Simulation summary

rhombohedral potassium niobium oxide was studied in DFT-r2SCAN, where its highest zone-centre vibration of the computed cell equals 902.2 cm⁻¹.
Zr4AlGe in I422 was studied in DFT-PBEsol, where its lowest optical phonon at the zone centre (negative if imaginary) equals 103.7 cm⁻¹.
Within HISS, TiGeO4 in P-42_1m is found to have a computed band gap of 4.17 eV.
ordered Ga0.25Al0.75As in P-3m1 was studied in DFT-r2SCAN, where its formation energy equals -0.23 eV/atom.
PbZn4S3Se2 in C2/m was studied in DFT-r2SCAN, where its volume equals 19.9 Å³/atom.
HfZrV10 in C2/m (-1.6% biaxial strain in the (001) plane) was studied in MACE-MPA-0 (machine-learned potential) (remark: without LO-TO splitting), where its highest zone-center phonon equals 250 cm-1.
Within SevenNet-l3i5 (machine-learned potential), Lu2PtO2 in I4/mmm is found to have a volume of 16.3 Å³/atom.
TiCuAl2 in P4/mmm (on the lattice of ScCuAl2) was studied in HISS, where its lowest optical phonon at the zone centre (negative if imaginary) equals 113.1 cm⁻¹.
Within DFT-PBEsol, indium(III) arsenate (InAsO4) in I-4 is found to have a lowest optical phonon at the zone centre (negative if imaginary) of 105.0 cm⁻¹, a mean electronic relative permittivity of 2.849, a long-wavelength refractive index (mean over directions) of 1.688 and a birefringence (extraordinary less ordinary index) of -0.008.
Within OFR2, AgBTeSe in I212121 (remark: doubtful: the cell and its end members may not have kept one structure) is found to have an energy of mixing from AgBSe2 and AgBTe2 in the I-42d structure of 7.543 meV/atom.
Sr2ZrSnO6 in C2/m was studied in r2SCAN+D3(BJ)-ATM (remark: without LO-TO splitting), where its highest zone-center phonon equals 794 cm-1.
PbMgZn2Se2Te2 in Cm was studied in DFT-r2SCAN, where its volume equals 27.5 Å³/atom.
Al5N2As3 in I-4m2 (on the lattice of Ga5N2As3) was studied in PET-OMat-S (machine-learned potential), where its lowest optical phonon at the zone centre (negative if imaginary) equals 75.91 cm⁻¹.
Within SCAN, BaGa3Si in I4mm is found to have a density of states within about 0.2 eV of the Fermi level of 0.192 states/eV per atom.
Rb4HgP2 in R-3m was studied in DFT-PBEsol, where its volume equals 38.9 Å³/atom.
Ti4InC2S in P-6m2 was studied in DFT-PBEsol, where its resistivity at 300 K equals 17.0 μΩ cm.